DFT results

According to r2SCAN, Ta3Ru12Ga10Ge (Cmmm, #65) has a formation energy of -0.49 eV per atom.

At the r2SCAN level, AgPd7O12 (P2/m, #10) shows a formation energy of -0.51 eV per atom.

At the r2SCAN level, TiZnGa14As16 (R3m) shows a formation energy of -0.43 eV per atom.

At the r2SCAN+rVV10 level, Nb6I13F (Aea2) shows a formation energy of -0.77 eV per atom.

At the HSEsol level, Cs16Ag7Bi8InBr48 (R-3, #148) shows a formation energy of -1.25 eV per atom.

According to HSE06, Ru2ZrGe (Fm-3m, #225) has a formation energy of -0.88 eV per atom.

According to r2SCAN, V5W4S (Cmcm) has a formation energy of -0.27 eV per atom.

According to r2SCAN+rVV10, PdCu2Be6 (I4/mmm, #139) has a formation energy of -0.16 eV per atom.

According to r2SCAN, Pd6Ga2Al5 (R-3m) has a formation energy of -0.78 eV per atom.

According to r2SCAN, Si4N5 (C2/m) has a formation energy of -1.16 eV per atom.

At the r2SCAN level, CaYGe3 (P21/m, #11) shows a formation energy of -0.68 eV per atom.

According to r2SCAN, CuZnSc2GaO6 (P2/m) has a formation energy of -2.59 eV per atom.

At the r2SCAN level, Mg3Te2I2 (P-3m1, #164) shows a formation energy of -1.09 eV per atom.

According to HSE06, CaLaAlGeN4 (P21, #4) has a formation energy of -0.99 eV per atom.

At the r2SCAN+U level, Mg7Mn5Fe5Ge6O32 (P-1) shows a formation energy of -2.19 eV per atom.

According to r2SCAN, Ni5Cu10C2 (P-3m1) has a formation energy of 0.09 eV per atom.

According to r2SCAN, SmTa26C27 (Cm) has a formation energy of -0.55 eV per atom.

At the LDA level, InGaO3 (Pnma, #62) shows a formation energy of -1.99 eV per atom.

According to PBEsol, CaMg7O8 (Fm-3m, #225) has a formation energy of -2.75 eV per atom.

At the r2SCANh level, K16PdTi15S40 (P1, #1) shows a formation energy of -1.52 eV per atom.

At the PBEsol level, CdSnF4 (C2/c, #15) shows a formation energy of -2.17 eV per atom.

At the r2SCAN level, PtSnTe (Pbca, #61) shows a formation energy of -0.57 eV per atom.

According to r2SCAN+rVV10, AsS3 (R-3c, #167) has a formation energy of -0.04 eV per atom.

At the r2SCAN+rVV10 level, ScZr5ZnSb (C2, #5) shows a formation energy of -0.34 eV per atom.